Relaxed structures from a DFT study of an interstitial O at the 180° domain wall on (100) in polar orthorhombic (Pca21) Hf0.5Zr0.5O2

They can include metastable forms and reference structures, such as a clean host or a free molecule. Learned potentials proposed many of the starting structures, and made any amorphous part.

The defect with the wall at one place (Hf32O129Zr32, charge -2), relaxed in r2SCAN+rVV10:
193
Lattice="5.0629 5.039 0 -5.0629 5.039 0 -0.0854 -0.0874 41.9046" pbc="T T T"
Hf -4.97 4.949 0.132
Hf 0.093 4.948 0.133
O -2.823 5.795 0.599
O 2.237 5.795 0.6
O -1.251 3.43 1.264
O -1.251 8.469 1.265
O 1.266 3.608 1.37
O 1.266 8.648 1.37
O -0.478 0.802 1.932
O -0.478 5.841 1.933
Zr -2.433 4.913 2.42
Zr 2.63 4.913 2.42
Hf 0.052 2.58 2.753
Hf 0.052 7.619 2.753
O -3.115 6.663 3.237
O 1.948 6.664 3.237
O -1.185 3.949 3.858
O 3.878 3.95 3.858
O -3.737 3.941 3.994
O 1.326 3.941 3.994
O -0.606 1.578 4.521
O -0.606 6.617 4.521
Zr -2.471 2.564 5.038
Zr -2.471 7.603 5.038
Hf 0.06 4.903 5.381
Hf 0.06 9.942 5.381
O -3.157 5.879 5.882
O 1.906 5.879 5.882
O -1.199 3.537 6.458
O -1.199 8.576 6.458
O 1.317 3.536 6.615
O 1.317 8.575 6.615
O -0.62 0.864 7.139
O -0.62 5.903 7.139
Zr -2.477 4.914 7.671
Zr 2.586 4.914 7.671
Hf 0.051 2.573 8.008
Hf 0.051 7.611 8.008
O -3.167 6.637 8.504
O 1.896 6.637 8.504
O -1.206 3.938 9.073
O 3.857 3.938 9.073
O -3.753 3.942 9.231
O 1.31 3.942 9.231
O -0.625 1.572 9.76
O -0.625 6.611 9.76
Zr -2.486 2.564 10.301
Zr 2.577 2.564 10.301
Hf 0.049 4.904 10.637
Hf 0.049 9.943 10.637
O -3.165 5.872 11.119
O 1.898 5.872 11.119
O -1.21 3.538 11.691
O -1.21 8.577 11.691
O 1.304 3.531 11.841
O 1.304 8.57 11.841
O -0.614 0.856 12.395
O -0.614 5.895 12.395
Zr -2.487 4.908 12.93
Zr 2.576 4.907 12.93
Hf 0.051 2.571 13.265
Hf 0.05 7.61 13.265
O -3.137 6.665 13.715
O 1.925 6.665 13.715
O -1.222 3.918 14.311
O 3.84 3.917 14.312
O -3.771 3.964 14.429
O 1.292 3.963 14.43
O -0.526 1.614 15.064
O -0.526 6.652 15.065
Zr -2.501 2.558 15.55
Zr 2.562 2.558 15.551
Hf 0.079 4.888 15.874
Hf 0.079 9.927 15.874
O -2.882 5.74 16.226
O 2.182 5.74 16.226
O 1.198 3.336 16.995
O -1.318 3.67 16.976
O 1.198 8.374 16.994
O -1.318 8.708 16.977
O 0.173 0.738 17.706
O 0.176 5.776 17.707
Zr -2.705 4.913 18.169
Zr 2.358 4.914 18.169
Hf -0.156 2.577 18.491
Hf -0.155 7.614 18.491
O -2.124 6.716 18.846
O 2.938 6.715 18.848
O -3.951 3.993 19.548
O 1.112 3.995 19.551
O -1.404 3.938 19.657
O 3.657 3.937 19.658
O 0.481 1.622 20.209
O 0.479 6.661 20.211
Zr -2.694 2.596 20.782
Zr 2.368 2.597 20.779
Hf -0.156 4.93 21.114
Hf 4.906 4.926 21.111
O -2.019 5.89 21.514
O 3.042 5.888 21.521
O 1.103 3.551 22.143
O 1.099 8.588 22.137
O -1.417 3.568 22.283
O -1.411 8.604 22.29
O 0.516 0.891 22.796
O 0.512 5.924 22.812
Zr -2.69 4.938 23.405
Zr 2.38 4.922 23.417
Hf -0.151 2.588 23.737
Hf -0.16 7.624 23.753
O -2.002 6.666 24.161
O 3.062 6.651 24.174
O -3.967 3.972 24.733
O 1.112 3.958 24.758
O -1.419 3.948 24.894
O 3.649 3.961 24.921
O 0.507 1.611 25.413
O 0.527 6.623 25.448
Zr -2.689 2.615 26.032
Zr 2.393 2.588 26.087
Hf -0.164 4.898 26.351
Hf 4.891 4.966 26.379
O -2.029 5.843 26.736
O 3.03 5.919 26.842
O 1.098 8.675 27.303
O 1.165 3.606 27.409
O -1.371 3.47 27.534
O -1.376 8.612 27.541
O 0.645 0.988 27.981
O 0.224 5.78 28.099
Zr -2.662 4.877 28.617
Zr 2.331 5.146 28.712
Hf -0.013 2.625 29.028
Hf -0.161 7.608 28.982
O 1.858 7.141 29.125
O -2.052 6.606 29.43
O -1.267 1.163 29.792
O 1.124 4.106 30.088
O -4.042 4.191 30.066
O -1.41 3.893 30.168
O 3.62 3.851 30.172
O 0.714 1.762 30.818
O 0.217 6.734 30.907
Zr 2.236 7.607 31.113
Zr 2.497 2.569 31.279
Hf 4.764 5.135 31.397
Hf -0.172 4.891 31.622
O -2.021 5.842 32.126
O 2.848 5.915 32.103
O 1.138 3.545 32.713
O 1.124 8.552 32.675
O -1.396 3.522 32.812
O -1.389 8.662 32.829
O 0.435 0.864 33.319
O 0.447 5.862 33.438
Zr -2.727 4.883 33.803
Zr 2.359 4.93 33.867
Hf -0.158 7.643 34.149
Hf -0.147 2.586 34.174
O -2.054 6.662 34.703
O 3.052 6.657 34.739
O -3.975 3.946 35.299
O 1.098 3.944 35.323
O -1.426 3.971 35.437
O 3.645 3.958 35.451
O 0.505 1.579 35.995
O 0.501 6.638 36.01
Zr 2.379 2.555 36.446
Zr -2.69 2.572 36.455
Hf -0.149 4.906 36.802
Hf 4.912 4.9 36.809
O -2.006 5.874 37.354
O 3.058 5.88 37.355
O 1.109 3.547 37.927
O 1.109 8.592 37.928
O -1.413 3.515 38.041
O -1.412 8.554 38.045
O 0.487 0.839 38.649
O 0.486 5.876 38.65
Zr -2.656 4.91 39.082
Zr 2.404 4.907 39.078
Hf -0.165 2.582 39.424
Hf -0.167 7.619 39.426
O -2.121 6.706 39.939
O 2.941 6.705 39.939
O -3.875 3.865 40.548
O 1.187 3.866 40.549
O -1.334 4.068 40.645
O 3.729 4.067 40.647
O 0.188 1.672 41.282
O 0.186 6.712 41.283
Zr -2.664 2.534 41.707
Zr 2.399 2.535 41.708

The defect with the wall at one place (Hf32O129Zr32, charge -2), relaxed in r2SCAN+rVV10:
193
Lattice="5.0629 5.039 0 -5.0629 5.039 0 -0.0854 -0.0874 41.9046" pbc="T T T"
Hf 0.098 4.937 0.162
Hf 0.098 9.976 0.162
O -2.848 5.786 0.558
O 2.215 5.786 0.559
O -1.235 3.44 1.229
O -1.235 8.479 1.229
O 1.28 3.598 1.338
O 1.28 8.637 1.337
O -0.489 0.814 1.89
O -0.489 5.853 1.889
Zr -2.433 4.913 2.454
Zr 2.63 4.913 2.454
Hf 0.061 2.575 2.784
Hf 0.061 7.615 2.784
O -3.111 6.667 3.19
O 1.951 6.665 3.192
O -1.177 3.956 3.827
O 3.886 3.957 3.83
O -3.731 3.937 3.96
O 1.333 3.935 3.961
O -0.601 1.572 4.477
O -0.603 6.611 4.475
Zr -2.462 2.574 5.078
Zr -2.461 7.614 5.075
Hf 0.074 4.91 5.41
Hf 0.073 9.952 5.413
O -3.145 5.884 5.832
O 1.92 5.882 5.84
O -1.183 3.534 6.424
O -1.186 8.575 6.431
O 1.328 3.548 6.591
O 1.333 8.589 6.584
O -0.605 0.875 7.104
O -0.609 5.92 7.087
Zr -2.458 4.923 7.705
Zr 2.598 4.907 7.716
Hf 0.067 7.61 8.036
Hf 0.077 2.567 8.051
O -3.148 6.648 8.466
O 1.913 6.632 8.48
O -1.178 3.954 9.027
O 3.869 3.941 9.053
O -3.726 3.932 9.194
O 1.331 3.945 9.222
O -0.613 1.566 9.744
O -0.593 6.631 9.709
Zr -2.456 2.601 10.332
Zr -2.475 7.612 10.387
Hf 0.091 4.953 10.679
Hf 0.082 9.923 10.651
O -3.116 5.83 11.037
O 1.95 5.907 11.144
O -1.179 3.623 11.6
O -1.245 8.631 11.707
O 1.296 3.56 11.842
O 1.291 8.496 11.835
O -0.725 6.015 12.28
O -0.305 0.73 12.396
Zr -2.48 4.866 12.917
Zr 2.65 5.134 13.013
Hf 0.081 2.557 13.283
Hf -0.067 7.652 13.328
O -1.938 2.09 13.427
O -3.09 6.594 13.731
O 1.187 6.189 14.09
O 3.861 4.096 14.387
O -1.099 4.181 14.364
O 1.364 3.84 14.474
O -3.732 3.881 14.469
O -0.792 6.791 15.118
O -0.295 1.686 15.208
Zr -2.315 2.559 15.414
Zr 2.489 2.56 15.581
Hf 0.218 5.124 15.698
Hf -4.968 4.882 15.922
O -3.12 5.835 16.426
O 2.133 5.907 16.404
O -1.201 3.507 16.973
O -1.216 8.576 17.013
O 1.313 3.616 17.133
O 1.319 8.556 17.117
O -0.514 5.896 17.618
O -0.528 0.817 17.735
Zr -2.412 4.878 18.106
Zr 2.627 4.924 18.169
Hf 0.079 2.597 18.449
Hf 0.068 7.618 18.475
O 1.93 6.649 19.042
O -3.09 6.654 19.005
O -1.165 3.941 19.598
O 3.887 3.939 19.622
O -3.714 3.962 19.746
O 1.341 3.949 19.758
O -0.585 1.591 20.3
O -0.589 6.611 20.287
Zr -2.452 2.566 20.76
Zr -2.458 7.588 20.75
Hf -4.992 4.904 21.102
Hf 0.074 4.899 21.109
O -3.143 5.877 21.66
O 1.92 5.883 21.661
O -1.187 3.547 22.222
O -1.187 8.579 22.223
O 1.329 3.525 22.373
O 1.33 8.564 22.369
O -0.6 0.859 22.921
O -0.601 5.9 22.92
Zr -2.468 4.917 23.392
Zr 2.597 4.915 23.389
Hf 0.062 2.579 23.735
Hf 0.061 7.62 23.733
O -3.15 6.644 24.278
O 1.914 6.643 24.277
O -1.198 3.936 24.842
O 3.865 3.937 24.844
O -3.746 3.957 24.98
O 1.317 3.957 24.982
O -0.6 1.59 25.558
O -0.601 6.628 25.556
Zr -2.478 2.567 26.02
Zr -2.478 7.607 26.021
Hf -5.007 4.9 26.363
Hf 0.056 4.9 26.363
O -3.132 5.853 26.872
O 1.931 5.853 26.872
O -1.217 3.563 27.466
O -1.217 8.602 27.467
O 1.298 3.507 27.571
O 1.298 8.546 27.57
O -0.522 0.82 28.224
O -0.522 5.859 28.224
Zr -2.497 4.924 28.642
Zr 2.566 4.924 28.642
Hf 0.072 2.594 28.972
Hf 0.072 7.633 28.972
O -2.873 6.78 29.38
O 2.19 6.78 29.38
O -1.315 3.818 30.132
O 3.748 3.818 30.132
O -3.86 4.151 30.136
O 1.203 4.151 30.137
O 0.183 1.717 30.859
O 0.183 6.756 30.859
Zr -2.713 2.58 31.262
Zr 2.35 2.579 31.262
Hf -0.153 4.914 31.587
Hf 4.91 4.914 31.587
O -2.124 5.82 32.008
O 2.939 5.82 32.008
O 1.115 3.504 32.692
O 1.115 8.543 32.692
O -1.402 3.551 32.807
O -1.402 8.59 32.807
O 0.477 0.826 33.368
O 0.477 5.865 33.368
Zr -2.69 4.905 33.87
Zr 2.373 4.905 33.87
Hf -0.152 2.571 34.207
Hf -0.152 7.61 34.207
O -2.018 6.647 34.675
O 3.045 6.647 34.675
O -3.954 3.939 35.282
O 1.109 3.939 35.282
O -1.407 3.94 35.423
O 3.656 3.94 35.423
O 0.513 1.579 35.968
O 0.513 6.617 35.968
Zr -2.681 2.565 36.495
Zr 2.382 2.565 36.495
Hf -0.143 4.9 36.837
Hf 4.92 4.9 36.837
O -2.004 5.866 37.308
O 3.059 5.866 37.308
O 1.117 3.54 37.894
O 1.117 8.579 37.894
O -1.406 3.518 38.018
O -1.406 8.557 38.018
O 0.485 0.835 38.611
O 0.485 5.874 38.61
Zr -2.651 4.902 39.119
Zr 2.411 4.902 39.12
Hf -0.171 2.572 39.453
Hf -0.171 7.611 39.453
O -2.137 6.712 39.892
O 2.926 6.712 39.892
O -3.866 3.848 40.517
O 1.197 3.848 40.517
O -1.321 4.07 40.611
O 3.742 4.07 40.611
O 0.146 1.658 41.251
O 0.147 6.697 41.25
Zr -2.652 2.523 41.744
Zr 2.41 2.523 41.745

The defect with the wall at one place (Hf32O129Zr32, charge -2), relaxed in r2SCAN+rVV10:
193
Lattice="5.0629 5.039 0 -5.0629 5.039 0 -0.0854 -0.0874 41.9046" pbc="T T T"
Hf -4.966 4.946 0.144
Hf 0.097 4.946 0.144
O -2.83 5.792 0.587
O 2.232 5.792 0.587
O -1.245 3.433 1.254
O -1.245 8.472 1.254
O 1.271 3.606 1.361
O 1.271 8.645 1.361
O -0.482 0.806 1.919
O -0.482 5.845 1.919
Zr -2.433 4.914 2.433
Zr 2.63 4.914 2.433
Hf 0.054 2.579 2.764
Hf 0.054 7.618 2.764
O -3.115 6.664 3.221
O 1.948 6.664 3.221
O -1.183 3.951 3.849
O 3.879 3.951 3.849
O -3.736 3.938 3.984
O 1.327 3.938 3.984
O -0.607 1.576 4.506
O -0.607 6.615 4.506
Zr -2.47 2.567 5.051
Zr -2.47 7.606 5.051
Hf 0.062 4.905 5.391
Hf 0.062 9.944 5.391
O -3.156 5.879 5.865
O 1.907 5.879 5.865
O -1.197 3.535 6.448
O -1.197 8.574 6.448
O 1.318 3.539 6.606
O 1.318 8.578 6.606
O -0.619 0.867 7.123
O -0.619 5.906 7.123
Zr -2.475 4.913 7.684
Zr 2.587 4.912 7.684
Hf 0.054 2.571 8.018
Hf 0.054 7.61 8.018
O -3.164 6.638 8.488
O 1.898 6.638 8.488
O -1.204 3.94 9.063
O 3.859 3.94 9.064
O -3.752 3.94 9.222
O 1.311 3.94 9.223
O -0.623 1.57 9.745
O -0.623 6.609 9.745
Zr -2.484 2.566 10.314
Zr 2.579 2.566 10.315
Hf 0.052 4.906 10.649
Hf 0.052 9.945 10.649
O -3.162 5.872 11.104
O 1.902 5.872 11.104
O -1.208 3.537 11.681
O -1.208 8.575 11.682
O 1.306 3.534 11.834
O 1.306 8.572 11.833
O -0.612 0.859 12.38
O -0.611 5.898 12.381
Zr -2.484 4.906 12.944
Zr 2.578 4.906 12.944
Hf 0.054 2.568 13.28
Hf 0.055 7.607 13.278
O -3.13 6.668 13.702
O 1.93 6.665 13.704
O -1.219 3.919 14.303
O 3.843 3.918 14.304
O -3.769 3.962 14.423
O 1.294 3.963 14.426
O -0.52 1.609 15.051
O -0.52 6.649 15.055
Zr -2.5 2.56 15.568
Zr 2.565 2.56 15.566
Hf 0.088 4.89 15.892
Hf 0.083 9.923 15.887
O -2.883 5.742 16.215
O 2.187 5.741 16.223
O 1.2 3.338 16.99
O -1.318 3.674 16.966
O 1.196 8.373 16.989
O -1.313 8.705 16.974
O 0.172 0.745 17.696
O 0.179 5.778 17.71
Zr -2.707 4.928 18.182
Zr 2.368 4.907 18.191
Hf -0.153 2.58 18.502
Hf -0.158 7.614 18.519
O -2.122 6.727 18.841
O 2.938 6.707 18.86
O -3.961 4.003 19.53
O -1.414 3.935 19.635
O 1.122 3.986 19.553
O 3.657 3.949 19.665
O 0.457 1.651 20.204
O 0.48 6.658 20.236
Zr -2.703 2.624 20.789
Zr 2.379 2.602 20.84
Hf -0.174 4.899 21.106
Hf 4.888 4.966 21.136
O -2.058 5.836 21.456
O 3.001 5.91 21.572
O 1.088 8.674 22.074
O 1.157 3.605 22.179
O -1.382 3.472 22.285
O -1.386 8.618 22.289
O 0.63 0.983 22.743
O 0.193 5.775 22.86
Zr -2.672 4.885 23.368
Zr 2.321 5.143 23.465
Hf -0.171 7.611 23.734
Hf -0.021 2.63 23.784
O 1.844 7.129 23.88
O -2.071 6.618 24.174
O 3.785 6.206 24.545
O 1.115 4.114 24.846
O -4.047 4.192 24.821
O -1.421 3.895 24.919
O 3.611 3.856 24.922
O 0.703 1.767 25.572
O 0.197 6.742 25.661
Zr 2.225 7.608 25.864
Zr 2.488 2.573 26.032
Hf 4.755 5.139 26.147
Hf -0.184 4.895 26.376
O -2.036 5.844 26.876
O 2.838 5.917 26.856
O 1.115 8.549 27.43
O 1.128 3.545 27.466
O -1.406 3.527 27.567
O -1.401 8.665 27.583
O 0.424 0.864 28.068
O 0.437 5.863 28.187
Zr -2.74 4.885 28.557
Zr 2.346 4.931 28.621
Hf -0.157 2.587 28.925
Hf -0.168 7.644 28.9
O -2.062 6.661 29.457
O 3.044 6.656 29.494
O -3.988 3.949 30.05
O 1.086 3.946 30.073
O -1.439 3.968 30.197
O 3.632 3.955 30.21
O 0.5 1.578 30.736
O 0.496 6.636 30.75
Zr -2.701 2.572 31.211
Zr 2.367 2.554 31.201
Hf -0.161 4.91 31.552
Hf 4.899 4.905 31.56
O -2.009 5.884 32.112
O 3.054 5.89 32.114
O 1.095 3.545 32.673
O 1.096 8.59 32.673
O -1.422 3.531 32.823
O -1.421 8.57 32.827
O 0.514 0.867 33.367
O 0.513 5.904 33.367
Zr -2.687 4.921 33.843
Zr 2.374 4.919 33.84
Hf -0.151 2.584 34.184
Hf -0.153 7.621 34.186
O -1.997 6.642 34.733
O 3.065 6.641 34.733
O -3.957 3.938 35.292
O 1.106 3.939 35.294
O -1.41 3.958 35.44
O 3.652 3.958 35.442
O 0.522 1.583 35.992
O 0.521 6.622 35.993
Zr -2.678 2.567 36.47
Zr 2.384 2.568 36.472
Hf -0.141 4.904 36.817
Hf 4.922 4.904 36.817
O -1.994 5.877 37.348
O 3.069 5.877 37.349
O 1.116 3.55 37.916
O 1.116 8.589 37.916
O -1.406 3.518 38.037
O -1.406 8.557 38.038
O 0.495 0.84 38.638
O 0.494 5.879 38.639
Zr -2.651 4.909 39.096
Zr 2.412 4.909 39.097
Hf -0.164 2.579 39.437
Hf -0.164 7.618 39.437
O -2.12 6.709 39.927
O 2.943 6.709 39.928
O -3.87 3.86 40.538
O 1.193 3.86 40.539
O -1.327 4.07 40.636
O 3.736 4.069 40.637
O 0.181 1.669 41.273
O 0.181 6.708 41.273
Zr -2.66 2.531 41.722
Zr 2.403 2.531 41.721

The defect with the wall at one place (Hf32O129Zr32, charge -2), relaxed in r2SCAN+rVV10:
193
Lattice="5.0629 5.039 0 -5.0629 5.039 0 -0.0854 -0.0874 41.9046" pbc="T T T"
Hf 0.079 4.943 0.149
Hf 0.08 9.982 0.149
O -2.847 5.791 0.591
O 2.216 5.791 0.591
O -1.261 3.434 1.258
O -1.261 8.473 1.258
O 1.256 3.606 1.365
O 1.256 8.645 1.365
O -0.498 0.807 1.923
O -0.497 5.846 1.923
Zr -2.449 4.916 2.437
Zr 2.614 4.916 2.437
Hf 0.038 2.58 2.769
Hf 0.038 7.619 2.769
O -3.13 6.667 3.226
O 1.933 6.667 3.226
O -1.199 3.955 3.853
O 3.864 3.955 3.853
O -3.752 3.942 3.988
O 1.311 3.942 3.988
O -0.623 1.581 4.51
O -0.623 6.62 4.51
Zr -2.485 2.572 5.056
Zr 2.578 2.572 5.056
Hf 0.047 4.91 5.395
Hf 0.047 9.949 5.395
O -3.172 5.886 5.87
O 1.891 5.886 5.87
O -1.212 3.542 6.452
O -1.212 8.581 6.452
O 1.304 3.547 6.611
O 1.304 8.586 6.611
O -0.635 0.876 7.126
O -0.635 5.915 7.126
Zr -2.49 4.922 7.688
Zr 2.573 4.922 7.689
Hf 0.039 2.579 8.022
Hf 0.039 7.618 8.022
O -3.182 6.646 8.494
O 1.881 6.646 8.494
O -1.218 3.951 9.067
O 3.845 3.951 9.068
O -3.766 3.948 9.23
O 1.297 3.948 9.23
O -0.643 1.579 9.743
O -0.643 6.618 9.743
Zr -2.497 2.578 10.32
Zr 2.566 2.577 10.32
Hf 0.035 4.92 10.652
Hf 0.036 9.959 10.653
O -3.184 5.89 11.112
O 1.878 5.89 11.113
O -1.222 3.55 11.686
O -1.222 8.589 11.687
O 1.293 3.551 11.847
O 1.293 8.59 11.848
O -0.642 0.884 12.366
O -0.641 5.923 12.366
Zr 2.561 4.925 12.95
Zr -2.501 4.924 12.951
Hf 0.036 2.583 13.285
Hf 0.037 7.621 13.284
O -3.176 6.66 13.727
O 1.885 6.659 13.728
O -1.223 3.956 14.306
O 3.839 3.955 14.308
O -3.772 3.957 14.459
O 1.288 3.959 14.458
O -0.626 1.59 15.002
O -0.627 6.632 15.004
Zr -2.498 2.587 15.583
Zr 2.563 2.59 15.579
Hf 0.041 4.929 15.918
Hf 0.04 9.959 15.913
O -3.146 5.868 16.326
O 1.919 5.865 16.33
O -1.234 3.578 16.926
O -1.233 8.607 16.934
O 1.283 3.535 17.046
O 1.279 8.565 17.051
O -0.531 0.841 17.669
O -0.533 5.89 17.685
Zr 2.556 4.923 18.203
Zr -2.524 4.951 18.203
Hf 0.069 2.606 18.518
Hf 0.083 7.645 18.54
O -2.917 6.795 18.865
O 2.187 6.782 18.852
O -1.336 3.839 19.581
O 3.736 3.82 19.609
O 1.2 4.138 19.622
O -3.889 4.166 19.599
O 0.075 1.736 20.317
O 0.198 6.739 20.352
Zr 2.36 7.639 20.814
Zr 2.367 2.583 20.866
Hf -0.177 4.884 21.12
Hf 4.883 4.941 21.153
O -2.135 5.772 21.41
O 2.877 5.834 21.543
O 1.091 8.625 22.106
O 1.156 3.554 22.213
O -1.389 3.447 22.291
O -1.388 8.607 22.284
O 0.613 0.939 22.753
O 0.13 5.712 22.905
Zr -2.677 4.856 23.372
Zr 2.304 5.099 23.479
Hf -0.185 7.576 23.735
Hf -0.029 2.599 23.795
O 1.818 7.069 23.899
O -2.111 6.611 24.159
O 3.78 6.172 24.538
O -4.053 4.16 24.825
O 3.6 3.828 24.92
O -1.436 3.861 24.924
O 1.103 4.084 24.868
O 0.687 1.74 25.585
O 0.16 6.723 25.672
Zr 2.206 7.583 25.871
Zr 2.474 2.549 26.037
Hf 4.743 5.11 26.147
Hf -0.202 4.87 26.384
O -2.06 5.813 26.875
O 2.82 5.889 26.854
O 1.098 8.524 27.435
O 1.113 3.519 27.476
O -1.424 3.503 27.573
O -1.416 8.641 27.585
O 0.403 0.838 28.076
O 0.419 5.84 28.192
Zr -2.759 4.864 28.562
Zr 2.331 4.909 28.624
Hf -0.173 2.563 28.931
Hf -0.184 7.622 28.905
O -2.081 6.641 29.459
O 3.023 6.636 29.497
O -4.005 3.929 30.055
O 1.069 3.928 30.079
O -1.456 3.948 30.203
O 3.615 3.935 30.213
O 0.483 1.559 30.742
O 0.477 6.618 30.755
Zr 2.35 2.538 31.206
Zr 2.344 7.593 31.215
Hf -0.178 4.892 31.557
Hf 4.881 4.887 31.565
O -2.026 5.867 32.116
O 3.038 5.873 32.117
O 1.078 3.529 32.678
O 1.079 8.575 32.678
O -1.439 3.516 32.828
O -1.438 8.555 32.831
O 0.496 0.852 33.371
O 0.495 5.89 33.372
Zr -2.704 4.908 33.848
Zr 2.357 4.905 33.845
Hf -0.169 2.57 34.189
Hf -0.17 7.607 34.191
O -2.015 6.629 34.738
O 3.047 6.629 34.738
O -3.975 3.927 35.297
O 1.088 3.928 35.298
O -1.427 3.947 35.445
O 3.635 3.946 35.446
O 0.504 1.572 35.997
O 0.503 6.612 35.999
Zr -2.696 2.557 36.475
Zr 2.366 2.558 36.477
Hf -0.159 4.894 36.822
Hf 4.904 4.894 36.821
O -2.011 5.868 37.352
O 3.052 5.868 37.353
O 1.099 3.542 37.921
O 1.099 8.582 37.92
O -1.423 3.51 38.042
O -1.423 8.549 38.043
O 0.476 0.833 38.643
O 0.476 5.872 38.643
Zr -2.668 4.903 39.101
Zr 2.395 4.904 39.102
Hf -0.181 2.572 39.442
Hf -0.181 7.611 39.441
O -2.139 6.705 39.932
O 2.924 6.705 39.932
O -3.887 3.857 40.544
O 1.176 3.857 40.544
O -1.344 4.066 40.641
O 3.719 4.066 40.641
O 0.161 1.666 41.279
O 0.161 6.705 41.279
Zr -2.675 2.53 41.726
Zr 2.388 2.53 41.726

The defect with the wall at one place (Hf32O129Zr32, charge -2), relaxed in r2SCAN+rVV10:
193
Lattice="5.0629 5.039 0 -5.0629 5.039 0 -0.0854 -0.0874 41.9046" pbc="T T T"
Hf -4.962 4.949 0.146
Hf 0.101 4.949 0.146
O -2.828 5.795 0.589
O 2.235 5.794 0.589
O -1.243 3.436 1.256
O -1.243 8.475 1.256
O 1.274 3.609 1.364
O 1.274 8.648 1.364
O -0.479 0.809 1.921
O -0.479 5.848 1.921
Zr -2.431 4.917 2.434
Zr 2.632 4.916 2.434
Hf 0.055 2.582 2.767
Hf 0.055 7.62 2.767
O -3.114 6.667 3.225
O 1.948 6.666 3.225
O -1.183 3.954 3.852
O 3.88 3.954 3.852
O -3.736 3.941 3.988
O 1.327 3.941 3.988
O -0.608 1.579 4.508
O -0.608 6.618 4.508
Zr -2.47 2.569 5.054
Zr -2.47 7.608 5.054
Hf 0.06 4.908 5.394
Hf 0.06 9.947 5.394
O -3.159 5.883 5.87
O 1.904 5.883 5.87
O -1.2 3.538 6.451
O -1.2 8.577 6.451
O 1.316 3.543 6.612
O 1.316 8.582 6.612
O -0.625 0.871 7.125
O -0.625 5.91 7.125
Zr -2.479 4.916 7.688
Zr 2.584 4.916 7.688
Hf 0.048 2.574 8.021
Hf 0.048 7.613 8.021
O -3.174 6.638 8.496
O 1.888 6.638 8.496
O -1.209 3.943 9.067
O 3.854 3.943 9.068
O -3.757 3.939 9.233
O 1.306 3.939 9.233
O -0.638 1.57 9.741
O -0.638 6.609 9.741
Zr -2.49 2.567 10.32
Zr 2.573 2.567 10.321
Hf 0.04 4.911 10.652
Hf 0.04 9.95 10.652
O -3.184 5.884 11.116
O 1.879 5.884 11.116
O -1.217 3.54 11.687
O -1.217 8.579 11.688
O 1.297 3.544 11.854
O 1.298 8.583 11.854
O -0.647 0.875 12.36
O -0.647 5.915 12.359
Zr -2.498 4.914 12.953
Zr 2.565 4.914 12.953
Hf 0.034 2.569 13.284
Hf 0.034 7.609 13.285
O -3.19 6.639 13.734
O 1.873 6.637 13.736
O -1.224 3.941 14.308
O 3.839 3.943 14.31
O -3.773 3.937 14.475
O 1.291 3.938 14.474
O -0.65 1.565 14.982
O -0.652 6.603 14.98
Zr -2.504 2.569 15.588
Zr 2.558 2.568 15.585
Hf 0.029 4.908 15.916
Hf 0.031 9.952 15.92
O -3.189 5.879 16.351
O 1.87 5.881 16.36
O -1.228 3.537 16.929
O -1.229 8.577 16.934
O 1.281 3.539 17.092
O 1.289 8.582 17.094
O -0.647 0.874 17.614
O -0.65 5.915 17.603
Zr -2.504 4.919 18.217
Zr 2.55 4.903 18.218
Hf 0.026 7.605 18.546
Hf 0.032 2.564 18.563
O 1.878 6.633 18.992
O -3.184 6.654 18.967
O -1.227 3.945 19.543
O 3.821 3.934 19.563
O -3.776 3.931 19.695
O 1.284 3.96 19.706
O -0.614 6.64 20.241
O -0.637 1.561 20.271
Zr -2.51 2.589 20.841
Zr 2.541 2.584 20.878
Hf 0.044 4.945 21.191
Hf 0.04 9.9 21.163
O -3.103 5.797 21.507
O 1.937 5.882 21.669
O -1.246 3.621 22.128
O -1.3 8.626 22.234
O 1.235 3.522 22.276
O 1.237 8.457 22.327
O -0.256 0.697 22.931
O -0.644 5.95 22.867
Zr -2.572 4.889 23.394
Zr 2.579 5.133 23.56
Hf 0.041 2.558 23.733
Hf -0.139 7.657 23.896
O -1.944 2.021 23.963
O -3.03 6.703 24.1
O 1.28 3.943 24.865
O -3.838 3.955 24.9
O -1.228 4.144 24.881
O 3.769 4.057 24.892
O 1.208 6.31 24.86
O -0.056 1.827 25.692
O -0.89 6.768 25.693
Zr -2.397 2.629 25.91
Zr 2.326 2.515 26.022
Hf 0.097 5.066 26.156
Hf -0.04 10.001 26.421
O -3.009 5.7 26.774
O 2.911 5.839 26.819
O 1.162 3.476 27.52
O -1.351 3.723 27.534
O 1.153 8.406 27.463
O -1.374 8.607 27.569
O 0.451 5.872 28.066
O 0.159 0.734 28.347
Zr -2.779 4.877 28.601
Zr 2.417 4.922 28.587
Hf -0.188 2.636 28.928
Hf -0.137 7.598 28.903
O -2.06 6.636 29.397
O 2.941 6.729 29.455
O -3.969 3.947 30.078
O 1.105 3.979 30.071
O -1.412 3.949 30.214
O 3.643 3.942 30.204
O 0.471 6.631 30.744
O 0.491 1.627 30.773
Zr -2.7 2.567 31.223
Zr 2.368 2.562 31.188
Hf -0.144 4.902 31.558
Hf 4.906 4.916 31.55
O -2.015 5.883 32.094
O 3.054 5.88 32.098
O 1.115 3.542 32.68
O 1.1 8.593 32.674
O -1.411 3.536 32.831
O -1.41 8.573 32.821
O 0.511 0.862 33.373
O 0.525 5.907 33.366
Zr -2.682 4.927 33.839
Zr 2.388 4.916 33.841
Hf -0.142 2.585 34.186
Hf -0.144 7.625 34.182
O -1.992 6.646 34.728
O 3.072 6.643 34.73
O -3.947 3.942 35.292
O 1.116 3.943 35.295
O -1.402 3.961 35.442
O 3.662 3.959 35.441
O 0.53 1.587 35.995
O 0.526 6.626 35.994
Zr -2.671 2.57 36.469
Zr 2.393 2.57 36.472
Hf -0.134 4.907 36.817
Hf 4.93 4.906 36.817
O -1.987 5.88 37.349
O 3.076 5.879 37.348
O 1.123 3.552 37.917
O 1.123 8.591 37.916
O -1.399 3.52 38.039
O -1.399 8.559 38.038
O 0.5 0.843 38.64
O 0.501 5.882 38.64
Zr -2.644 4.911 39.097
Zr 2.418 4.912 39.097
Hf -0.158 2.581 39.438
Hf -0.158 7.62 39.438
O -2.115 6.712 39.929
O 2.948 6.712 39.929
O -3.865 3.864 40.54
O 1.198 3.864 40.54
O -1.322 4.072 40.638
O 3.741 4.072 40.638
O 0.185 1.672 41.275
O 0.186 6.711 41.275
Zr -2.656 2.534 41.723
Zr 2.407 2.534 41.722
